Ce-doped rutile GeO2 (P42/mnm) with 4.17% of the Ge sites substituted (1.5×10²¹ cm⁻³), periodic array of neutral dopants, at the undoped r2SCAN lattice, site symmetry mmm / r2SCAN meta-GGA (remark: not checked against measurements; another form is close in energy, and other methods may prefer it) / mean nearest-neighbor distance of Ce 2.136 Å / shortest nearest-neighbor distance of Ce 2.125 Å / longest nearest-neighbor distance of Ce 2.142 Å / displacement of Ce from the lattice site 0.00 Å / mean nearest-neighbor distance of the replaced atom in the undoped host 1.888 Å / mean linear lattice strain if the cell were freed 0.930 %